{"formula": "surface dissociation step BBB* + * → B2* + B* on Al/Ni-terminated NiAl(110)", "xc": "optB88-vdW//rev-vdW-DF2", "remark": "not checked against measurements; the surface itself rearranges", "reaction energy with each species adsorbed separately [eV]": 0.07}
{"formula": "the reaction RuH(PF2)2(PF3)* → RuH(PF2)(PF3)* + PF2* on Ru(0001)", "xc": "RPBE//rev-vdW-DF2", "remark": "this method puts whole depositions too far uphill", "reaction energy with each species adsorbed separately [eV]": 0.20}
{"formula": "reaction AlH(N(CH3)3)* → Al(N(CH3)3)* + H* on Al-terminated θ-CuAl2(001)", "xc": "RPBE//rev-vdW-DF2", "remark": "this method puts whole depositions too far uphill", "reaction energy with each species adsorbed separately [eV]": 0.04}
{"formula": "SiOCH, modeled as methylated amorphous SiO₂ with 2.8 Si-CH₃ and 1.4 OH per nm²", "case": "reaction OH* + phenol → OPh* + H2O, supercell area of 1.45 nm²", "xc": "r²SCAN+rVV10", "remark": "not checked against measurements; one patch of a glass that a learned potential made; the slab may have a lower form", "reaction energy from the separated reactants to the adsorbed products [eV]": -0.57, "reaction energy from the separated reactants to the separated products [eV]": -0.26, "desorption energy E_des of the gas-phase product [eV]": 0.31}
{"formula": "*SiHF₃ → *SiF₃ + *H on TaSi₂(101̄2) (Si-terminated)", "xc": "r²SCAN+rVV10//rev-vdW-DF2", "remark": "not checked against measurements", "reaction energy with each species adsorbed separately [eV]": -0.76}
{"formula": "BOH* → OH* + B* on W(110)", "xc": "RPBE//rev-vdW-DF2", "remark": "not checked against measurements", "reaction energy with each species adsorbed separately [eV]": 0.38}
{"formula": "the reaction Rh(cyclo[CH2CH2CHCHCH2CHCHCH])(Cp)* → Rh(Cp)* + cyclo[CH2CH2CHCHCH2CHCHCH]* on Rh(211)", "xc": "optB88-vdW//rev-vdW-DF2", "remark": "this method puts whole depositions too far uphill", "reaction energy with each species adsorbed separately [eV]": -0.75}
{"formula": "m-HfO₂(1̄11) surface with mixed hydroxylation, 2.3 bridging and 2.3 terminal OH per nm²", "case": "reaction O-H* + HfI4 → O-HfI3* + HI (first ligand exchange), surface supercell of 1.31 nm²", "xc": "ωB97M-V//r²SCAN+rVV10", "remark": "not checked against measurements", "reaction energy from separated reactants to separated products [eV]": -1.84, "reaction energy at the most stable site found, from separated reactants to separated products [eV]": -2.54, "reaction energy from separated reactants to adsorbed products, before desorption [eV]": -2.57, "desorption energy E_des (gaseous product) [eV]": 0.73}
{"formula": "a-Si₃N₄ with 4.3 NH₂/nm² and 4.3 NH/nm²", "case": "reaction N-[C3H7Cl2Si]* + Hf(NMe2)4 → N-Hf(NMe2)3* + [C3H7Cl2Si]NMe2 (Hf(NMe2)4 = tetrakis(dimethylamido)hafnium) at a full inhibitor layer of trichloro(propyl)silane (bound by Si(nPr)Cl3 + H* → SiC3H7Cl2* + HCl; 2.6 per nm²), less one molecule per cell,, supercell area of 1.16 nm²", "xc": "rev-vdW-DF2//r²SCAN+rVV10", "remark": "not checked against measurements; its edge-sharing tetrahedra may be unusually reactive; one patch of a glass that a learned potential made; the slab has a lower form", "reaction energy from the separated reactants to the adsorbed products [eV]": -0.29}
{"formula": "clean TiC(100)", "case": "reaction BuSH → SBu* + H* (by S-H scission; BuSH = butanethiol), supercell area of 1.21 nm²", "xc": "rev-vdW-DF2//r²SCAN+rVV10", "remark": "not checked against measurements", "reaction energy from the separated reactants to the adsorbed products, with the surface annealed [eV]": -1.55}
{"formula": "the reaction CHCHO* → HCO* + CH* on Ni(111)", "xc": "rev-vdW-DF2", "remark": "not checked against measurements", "reaction energy with each species adsorbed separately [eV]": 0.09}
{"formula": "reaction SiHF₂* → SiHF* + F* on Ru/Si-terminated CsCl-type RuSi(110)", "xc": "rev-vdW-DF2", "remark": "not checked against measurements", "reaction energy with each species adsorbed separately [eV]": 0.96}